formula	space group	case	theory	remark	result	observed
TaMo$_3$N$_4$	-	film with its surfaces parallel to the (10-10) planes, about 7 Å thick, with P for the outermost N	r²SCAN+D3(BJ)+SOC	-	N(E) within ~0.2 eV of E$_F$ 0.622 states/eV per atom	-
hcp copper	-	(0001) surface plane, 6.2 Å film	GGA-PBEsol	doubtful	N(E) within ~0.2 eV of E$_F$ 0.357 states/eV per atom	-
L10 CuNi	-	(110) surface plane, 15.7 Å film	rev-vdW-DF2	doubtful	N(E) within ~0.2 eV of E$_F$ 1.233 states/eV per atom	-
Ta2WS6	Cm	sheet, 2 layers	MS2	-	N(E) within ~0.2 eV of E$_F$ 0.527 states/eV per atom	-
HfZrSnSe$_6$	Cm	-	DFT-LDA	-	N(E) within ~0.2 eV of E$_F$ 0.137 states/eV per atom	-
MgMnGe	P4/nmm	(100) surface plane, 7.8 Å film	vdW-DF-C09	-	N(E) within ~0.2 eV of E$_F$ 0.710 states/eV per atom; spin polarisation in the vicinity of the Fermi level -7.49 %; largest atomic spin magnetic moment 3.105 Bohr magnetons	-
elemental iron	Fm-3m	-	GGA-PBEsol	doubtful	N(E) within ~0.2 eV of E$_F$ 1.635 states/eV per atom; Fermi-surface average of v$_F$ 3.707 10⁵ m/s; largest atomic spin magnetic moment 0.093 Bohr magnetons; spin polarisation in the vicinity of the Fermi level -0.22 %	Fe (fcc, Fm-3m): ordered moment 0.7 μB (for Fe, metastable fcc phase)
molybdenum diphosphide	C2/m	(100) surface plane, 14.7 Å film	GGA-PBEsol	-	N(E) within ~0.2 eV of E$_F$ 0.333 states/eV per atom	-
Ba$_2$PtAuAs$_2$	P-6m2	(11-20) surface plane, 6.6 Å film	vdW-DF-cx	-	N(E) within ~0.2 eV of E$_F$ 0.710 states/eV per atom	-
molybdenum hemicarbide	Pbcn	(001) surface plane, 7.8 Å film	GGA-PBEsol	-	N(E) within ~0.2 eV of E$_F$ 0.757 states/eV per atom	-
PtNiAl$_3$	P3m1	(11-20) surface plane, 4.1 Å film	r²SCAN+rVV10	doubtful	N(E) within ~0.2 eV of E$_F$ 0.483 states/eV per atom	-
WMo$_3$N$_2$	Imm2	-	r²SCAN+rVV10	-	N(E) within ~0.2 eV of E$_F$ 0.525 states/eV per atom	-
BaFe$_2$S$_3$	Cmcm	(110) surface plane, 6.6 Å film	DFT-LDA	doubtful	N(E) within ~0.2 eV of E$_F$ 0.820 states/eV per atom	-
hcp elemental lead	-	(10-10) surface plane, 17.9 Å film	GGA-PBEsol	-	N(E) within ~0.2 eV of E$_F$ 0.575 states/eV per atom	-
zirconium(III) nitride	P6$_3$/mmc	(10-10) surface plane, 11.0 Å film	GGA-PBE	-	N(E) within ~0.2 eV of E$_F$ 0.390 states/eV per atom	-
NbS	P-6m2	(11-20) surface, 9.8 Å film	r²SCAN	-	N(E) within ~0.2 eV of E$_F$ 0.710 states/eV per atom	-
Zr$_2$Ir	I4/mcm	(101) surface plane, 10.6 Å film	GGA-PBEsol	-	N(E) within ~0.2 eV of E$_F$ 1.151 states/eV per atom	-
ThAg$_2$	P6/mmm	(11-20) surface plane, 7.2 Å film	r²SCAN	-	N(E) within ~0.2 eV of E$_F$ 1.083 states/eV per atom	-
layered LiMoO2	R-3m	(11-20) surface, 4.1 Å film	DFT-LDA	-	N(E) within ~0.2 eV of E$_F$ 0.491 states/eV per atom	-
rock-salt lanthanum monotelluride	-	-	GGA-PBEsol	-	N(E) within ~0.2 eV of E$_F$ 0.691 states/eV per atom; Fermi-surface average of v$_F$ 6.445 10⁵ m/s	-
TaMoS4	C2/m	sheet, 2 layers	rev-vdW-DF2	-	N(E) within ~0.2 eV of E$_F$ 0.493 states/eV per atom	-
MoReSe$_4$	Cm	2D sheet, 1 layer	rev-vdW-DF2	-	N(E) within ~0.2 eV of E$_F$ 0.428 states/eV per atom	-
Pd	Fm-3m	(001) surface, 9.7 Å film	GGA-PBE	-	N(E) within ~0.2 eV of E$_F$ 2.005 states/eV per atom	-
LaCuAl$_3$	I4mm	-	GGA-PBE	-	N(E) within ~0.2 eV of E$_F$ 0.282 states/eV per atom	-